Relaxed structures from a DFT study of Y on Hf's site next to interstitial F in HfO2 (P21/c)

They can include metastable forms and reference structures, such as a clean host or a free molecule. Learned potentials proposed many of the starting structures, and made any amorphous part.

A periodic cell (FHf47O96Y, charge -2), relaxed in HSE06:
145
Lattice="-4.2463 10.3485 -5.2284 4.2463 10.3485 5.2284 11.134 -5.1742 -5.2284" pbc="T T T"
Hf 7.771 7.537 -8.927
O 6.203 6.431 -7.918
O 6.684 3.923 -7.706
O 6.691 9.093 -7.697
O 8.483 1.788 -7.012
O 3.385 6.929 -7.036
O 8.535 6.873 -7.047
Hf 0.008 7.963 -6.772
Hf 5.116 7.976 -6.75
Hf 5.109 2.78 -6.742
Hf 7.353 0.216 -6.298
Hf 2.221 5.401 -6.341
Hf 7.341 5.394 -6.298
Hf 2.219 10.561 -6.336
Hf 7.344 10.558 -6.314
O 9.145 -0.618 -6.052
O 3.944 4.311 -6.048
O 9.064 4.315 -6.011
O 9.044 9.448 -6.017
O -1.187 9.459 -6.028
O 3.944 9.488 -6.044
O 10.898 6.486 -5.363
O 0.656 11.681 -5.356
O 5.771 11.661 -5.352
O 5.758 1.353 -5.325
O 10.917 1.375 -5.329
O 0.644 6.498 -5.348
O 5.77 6.511 -5.326
O 10.888 11.653 -5.341
O 10.922 -3.951 -5.248
O 6.25 3.858 -5.102
O 1.13 9.01 -5.129
O 6.239 9.012 -5.095
O 2.962 11.217 -4.457
O 8.051 0.876 -4.373
O 2.96 6.046 -4.448
O 8.088 6.064 -4.42
O 8.083 11.198 -4.428
O -2.122 11.252 -4.44
Hf -0.448 10.125 -4.159
O 7.986 16.144 -4.222
Hf 9.808 -0.184 -4.148
Hf 4.674 4.963 -4.143
Hf 9.806 4.968 -4.123
Hf 4.668 10.128 -4.145
Hf 9.816 10.114 -4.134
Hf 9.805 15.262 -4.086
Hf 12.048 7.466 -3.76
Hf 6.894 2.385 -3.688
Hf 12.035 2.389 -3.7
Hf 1.758 7.522 -3.709
Hf 6.9 7.552 -3.682
Hf 1.786 12.724 -3.734
Hf 6.911 12.707 -3.708
Hf 12.032 12.709 -3.694
O 8.659 -1.72 -3.43
O 3.508 3.461 -3.42
O 8.622 3.471 -3.411
O 3.475 8.628 -3.426
O 8.607 8.65 -3.393
O -1.644 8.652 -3.408
O 8.667 13.691 -3.403
O -1.638 13.821 -3.404
O 3.494 13.82 -3.438
O 0.208 11.603 -2.751
O 5.328 1.261 -2.723
O 10.462 1.279 -2.729
O 0.168 6.432 -2.727
O 5.324 6.426 -2.727
O 10.434 6.475 -2.726
O 5.333 11.596 -2.748
O 10.463 11.588 -2.721
O 5.334 16.784 -2.735
O 5.811 -1.26 -2.512
O 0.711 3.937 -2.55
O 5.808 3.928 -2.495
O 10.93 3.948 -2.483
O 0.675 9.072 -2.527
O 5.78 9.083 -2.486
O 10.946 9.088 -2.498
O 0.688 14.258 -2.513
O 5.813 14.262 -2.511
O 12.969 6.317 -2.296
O 2.555 12.026 -1.923
O 2.54 1.71 -1.807
O 7.638 1.733 -1.801
O 12.781 1.689 -1.827
O 2.508 6.847 -1.842
O 7.638 6.895 -1.808
O 7.627 12.053 -1.798
O 2.524 17.221 -1.819
Hf 4.236 13.151 -1.551
Hf 4.23 2.808 -1.529
Hf 9.372 2.816 -1.518
Hf -0.901 7.986 -1.522
Hf 4.207 7.964 -1.527
Hf 9.379 7.984 -1.511
Hf -0.892 13.155 -1.539
Hf 1.343 10.568 -1.155
Hf 1.341 0.206 -1.083
Hf 1.292 5.356 -1.093
Hf 6.464 5.4 -1.08
Hf 11.658 5.433 -1.067
Hf 6.444 10.561 -1.077
Hf 1.335 15.729 -1.089
O 3.038 4.298 -0.799
O 8.167 4.303 -0.806
O 3.02 9.425 -0.811
O 8.136 9.458 -0.79
O 3.043 14.63 -0.813
O 13.291 4.219 -0.709
F 12.153 7.567 -0.516
O 4.883 6.515 -0.114
O 9.955 6.478 -0.108
O 4.887 11.691 -0.14
O 10.471 3.805 0.109
O 5.354 3.855 0.103
O 0.249 9.046 0.119
O 5.326 9.035 0.142
O 10.41 9.079 0.133
O 0.223 14.18 0.081
O 5.364 14.193 0.088
O 0.262 19.323 0.13
O 0.281 3.868 0.186
O 2.182 11.349 0.532
O 2.093 6.08 0.786
O 7.192 6.051 0.805
O 7.198 11.239 0.79
O 2.08 16.411 0.791
Hf 3.78 4.963 1.08
Hf 8.941 4.973 1.074
Hf 8.898 10.141 1.097
Hf 3.753 10.164 1.093
Hf 3.781 15.269 1.101
Hf 11.206 7.537 1.453
Hf 6.005 7.552 1.539
Hf 6.011 12.732 1.529
O 7.715 8.646 1.828
O 2.594 8.671 1.84
O 2.519 13.846 1.763
O 4.446 6.416 2.502
O 4.559 11.539 2.466
O 4.918 9.054 2.765
Hf 3.355 7.971 3.726
Y 3.227 13.061 3.729

A periodic cell (FHf47O96Y, charge -2), relaxed in DD-r2SCAN (22% exact exchange):
145
Lattice="-4.2408 10.328 -5.2028 4.2408 10.328 5.2028 11.0645 -5.164 -5.2028" pbc="T T T"
Hf 7.706 7.525 -8.88
O 6.145 6.417 -7.869
O 6.636 3.917 -7.668
O 6.643 9.077 -7.661
O 8.408 1.802 -6.956
O 3.335 6.936 -6.979
O 8.46 6.88 -6.991
Hf 5.066 2.772 -6.703
Hf -0.01 7.945 -6.736
Hf 5.074 7.958 -6.712
Hf 7.298 0.212 -6.263
Hf 2.192 5.387 -6.308
Hf 7.286 5.381 -6.264
Hf 2.19 10.537 -6.303
Hf 7.289 10.536 -6.279
O 9.091 -0.605 -6.03
O 3.922 4.323 -6.033
O 9.016 4.326 -5.995
O -1.184 9.459 -6.013
O 3.923 9.492 -6.03
O 8.997 9.45 -6.001
O 5.71 1.353 -5.29
O 10.842 1.376 -5.293
O 0.619 6.487 -5.314
O 5.722 6.501 -5.291
O 10.821 6.476 -5.329
O 5.723 11.642 -5.316
O 10.813 11.634 -5.306
O 0.632 11.66 -5.323
O 10.848 -3.943 -5.214
O 6.211 3.849 -5.078
O 1.118 8.99 -5.108
O 6.201 8.994 -5.071
O 2.92 6.014 -4.407
O 8.023 6.032 -4.376
O -2.136 11.211 -4.397
O 2.92 11.175 -4.417
O 8.019 11.159 -4.385
O 7.985 0.851 -4.328
O 7.924 16.107 -4.183
Hf 9.75 -0.181 -4.122
Hf 4.642 4.957 -4.119
Hf 9.749 4.962 -4.099
Hf -0.455 10.108 -4.136
Hf 4.635 10.112 -4.121
Hf 9.759 10.098 -4.11
Hf 9.744 15.236 -4.059
Hf 6.849 2.384 -3.668
Hf 11.963 2.389 -3.678
Hf 1.739 7.511 -3.689
Hf 6.855 7.542 -3.66
Hf 11.976 7.454 -3.741
Hf 1.766 12.704 -3.717
Hf 6.866 12.688 -3.687
Hf 11.96 12.688 -3.671
O 8.621 -1.735 -3.423
O 3.496 3.436 -3.417
O 8.586 3.443 -3.411
O -1.633 8.617 -3.404
O 3.464 8.592 -3.425
O 8.571 8.613 -3.391
O 8.628 13.648 -3.396
O -1.627 13.777 -3.401
O 3.483 13.774 -3.44
O 5.289 1.257 -2.702
O 10.397 1.274 -2.706
O 0.154 6.419 -2.706
O 5.285 6.412 -2.705
O 10.373 6.459 -2.702
O 0.192 11.581 -2.731
O 5.294 11.572 -2.726
O 10.398 11.561 -2.697
O 5.296 16.749 -2.714
O 5.783 -1.256 -2.503
O 0.707 3.933 -2.537
O 5.78 3.924 -2.485
O 10.876 3.942 -2.472
O 0.67 9.056 -2.518
O 5.751 9.068 -2.475
O 10.897 9.067 -2.486
O 0.684 14.233 -2.503
O 5.782 14.236 -2.5
O 12.903 6.293 -2.289
O 2.525 12.022 -1.902
O 2.511 1.727 -1.777
O 12.701 1.704 -1.8
O 7.582 1.752 -1.77
O 2.479 6.853 -1.815
O 7.583 6.903 -1.778
O 7.57 12.052 -1.768
O 2.495 17.206 -1.792
Hf 4.207 2.8 -1.518
Hf 9.324 2.808 -1.507
Hf 4.185 7.947 -1.515
Hf -0.899 7.967 -1.511
Hf 9.33 7.967 -1.5
Hf -0.89 13.128 -1.529
Hf 4.212 13.122 -1.541
Hf 1.331 10.547 -1.152
Hf 1.33 0.204 -1.074
Hf 1.282 5.344 -1.084
Hf 6.428 5.387 -1.072
Hf 11.597 5.419 -1.058
Hf 6.407 10.539 -1.068
Hf 1.324 15.697 -1.082
O 3.035 4.31 -0.808
O 8.141 4.318 -0.819
O 3.016 9.425 -0.822
O 8.109 9.462 -0.802
O 3.039 14.619 -0.823
O 13.23 4.22 -0.705
F 12.1 7.546 -0.513
O 4.853 6.507 -0.104
O 9.905 6.472 -0.1
O 4.857 11.673 -0.132
O 5.335 3.848 0.1
O 10.428 3.799 0.107
O 0.256 9.029 0.116
O 5.305 9.02 0.142
O 10.366 9.06 0.131
O 0.229 14.151 0.08
O 5.345 14.165 0.086
O 0.268 19.286 0.13
O 0.286 3.859 0.183
O 2.167 11.323 0.529
O 7.147 6.022 0.82
O 2.074 6.055 0.801
O 7.152 11.199 0.807
O 2.061 16.363 0.806
Hf 3.767 4.958 1.078
Hf 8.902 4.968 1.072
Hf 8.861 10.126 1.095
Hf 3.734 10.154 1.093
Hf 3.768 15.244 1.098
Hf 5.978 7.544 1.534
Hf 11.154 7.529 1.451
Hf 5.986 12.712 1.524
O 2.524 13.806 1.742
O 2.595 8.645 1.823
O 7.697 8.612 1.804
O 4.425 6.404 2.498
O 4.543 11.517 2.461
O 4.907 9.039 2.751
Hf 3.351 7.954 3.713
Y 3.219 13.031 3.716

A periodic cell (FHf47O96Y, charge -2), relaxed in r2SCAN:
145
Lattice="-4.2421 10.3633 -5.2226 4.2421 10.3633 5.2226 11.0983 -5.1817 -5.2226" pbc="T T T"
Hf 7.737 7.546 -8.916
O 6.168 6.44 -7.902
O 6.666 3.932 -7.696
O 6.674 9.11 -7.689
O 8.44 1.81 -6.981
O 8.492 6.904 -7.016
O 3.357 6.959 -7.004
Hf 0.003 7.977 -6.759
Hf 5.09 2.787 -6.728
Hf 5.099 7.991 -6.735
Hf 7.322 0.218 -6.288
Hf 2.206 5.411 -6.333
Hf 7.311 5.405 -6.29
Hf 2.203 10.578 -6.328
Hf 7.314 10.577 -6.306
O 9.119 -0.607 -6.054
O 3.939 4.337 -6.057
O 3.94 9.524 -6.054
O 9.045 4.342 -6.021
O -1.179 9.492 -6.038
O 9.026 9.483 -6.026
O 10.851 6.499 -5.352
O 5.727 1.359 -5.312
O 10.872 1.381 -5.316
O 0.625 6.51 -5.336
O 5.74 6.524 -5.314
O 0.638 11.701 -5.345
O 5.741 11.682 -5.34
O 10.843 11.674 -5.328
O 10.878 -3.959 -5.237
O 6.238 3.862 -5.096
O 1.132 9.02 -5.125
O 6.227 9.024 -5.089
O 2.936 6.035 -4.421
O 8.05 6.053 -4.391
O -2.132 11.25 -4.412
O 2.936 11.213 -4.43
O 8.046 11.196 -4.4
O 8.012 0.856 -4.343
O 7.951 16.161 -4.194
Hf 9.78 -0.185 -4.137
Hf 4.661 4.969 -4.133
Hf 9.778 4.974 -4.112
Hf -0.448 10.138 -4.15
Hf 4.654 10.141 -4.135
Hf 9.79 10.127 -4.124
Hf 9.775 15.285 -4.073
Hf 12.007 7.473 -3.757
Hf 6.868 2.388 -3.683
Hf 11.995 2.393 -3.694
Hf 1.747 7.532 -3.704
Hf 6.875 7.563 -3.676
Hf 1.774 12.742 -3.732
Hf 6.886 12.725 -3.703
Hf 11.992 12.726 -3.687
O 3.495 13.821 -3.456
O 8.644 -1.738 -3.435
O 3.507 3.448 -3.432
O 8.608 3.455 -3.425
O -1.633 8.646 -3.419
O 3.476 8.62 -3.44
O 8.595 8.643 -3.406
O 8.652 13.694 -3.411
O -1.627 13.824 -3.416
O 5.302 1.261 -2.714
O 10.421 1.279 -2.719
O 0.154 6.44 -2.718
O 5.299 6.433 -2.718
O 10.396 6.481 -2.715
O 0.194 11.619 -2.744
O 5.307 11.611 -2.739
O 10.423 11.6 -2.71
O 5.309 16.807 -2.726
O 5.804 -1.26 -2.51
O 0.716 3.947 -2.545
O 5.801 3.937 -2.492
O 10.907 3.957 -2.478
O 0.68 9.087 -2.525
O 5.772 9.099 -2.482
O 10.93 9.099 -2.492
O 0.693 14.283 -2.511
O 5.804 14.286 -2.508
O 12.936 6.314 -2.295
O 2.535 12.065 -1.905
O 2.52 1.734 -1.781
O 12.735 1.71 -1.804
O 7.604 1.757 -1.775
O 2.489 6.876 -1.819
O 7.605 6.927 -1.783
O 7.593 12.093 -1.772
O 2.505 17.266 -1.796
Hf 4.22 2.815 -1.521
Hf 9.349 2.822 -1.511
Hf -0.897 8 -1.515
Hf 4.199 7.978 -1.52
Hf 9.356 7.998 -1.504
Hf -0.888 13.178 -1.533
Hf 4.227 13.173 -1.547
Hf 1.334 10.588 -1.158
Hf 1.335 0.208 -1.08
Hf 1.284 5.367 -1.091
Hf 6.444 5.41 -1.078
Hf 11.624 5.442 -1.062
Hf 6.422 10.579 -1.075
Hf 1.327 15.755 -1.088
O 3.041 4.325 -0.813
O 8.159 4.333 -0.825
O 3.024 9.458 -0.829
O 8.128 9.495 -0.807
O 3.045 14.67 -0.828
O 13.26 4.235 -0.709
F 12.134 7.572 -0.511
O 4.862 6.53 -0.107
O 9.924 6.495 -0.102
O 4.866 11.714 -0.136
O 10.455 3.81 0.11
O 5.351 3.861 0.102
O 5.321 9.049 0.144
O 0.259 9.06 0.119
O 10.393 9.091 0.134
O 0.233 14.199 0.082
O 5.361 14.213 0.088
O 0.272 19.35 0.132
O 0.288 3.871 0.185
O 2.172 11.358 0.536
O 7.164 6.042 0.826
O 2.079 6.075 0.807
O 7.169 11.237 0.812
O 2.066 16.419 0.811
Hf 3.776 4.97 1.084
Hf 8.923 4.981 1.078
Hf 3.745 10.181 1.096
Hf 8.88 10.156 1.102
Hf 3.777 15.291 1.103
Hf 5.988 7.564 1.538
Hf 11.176 7.551 1.457
Hf 5.996 12.751 1.526
O 2.525 13.852 1.745
O 7.71 8.64 1.809
O 2.596 8.676 1.828
O 4.427 6.425 2.506
O 4.546 11.556 2.467
O 4.917 9.071 2.763
Hf 3.355 7.986 3.73
Y 3.222 13.079 3.729
